Calculated properties

chalcopyrite ZnSnP2 [I-42d] | WC | mean atomic volume: 22 Å^3/atom
trigonal Li2AgHF2 [P-3m1] | PBEsol (remark: doubtful) | density of states N(E) averaged over approximately E_F ± 0.2 eV: 0.076 states/eV per atom
Li2SrHfGe2 [P-62m], -2.4% uniaxial strain along [11-20] | PET-MAD-S 1.6+D3(BJ) (machine-learned potential) | total energy per atom referenced to zero strain: 3.184 meV/atom | longitudinal stress in uniaxial tension (+) or compression (−): -2.172 GPa
trigonal GeSi2C3 [P3m1] | MACE-MPA-0 (machine-learned potential) | B_0: 194 GPa
monoclinic Y3Sc2InN6 [Cm] | PBEsol | hole effective mass (harmonic mean over directions): 0.392 mₑ
orthorhombic TaNbNi2Si4 [Pmmm], under 2.5 GPa pressure | PET-OMat-S (machine-learned potential) | mean atomic volume: 14 Å^3/atom
orthorhombic GaLuO3 [Imm2] | AM05 | calculated bandgap: 3.0 eV
orthorhombic HfZr3O8 [Pmm2] | HSE06@PBE | calculated lowest direct band-gap energy E_dir: 6.233 eV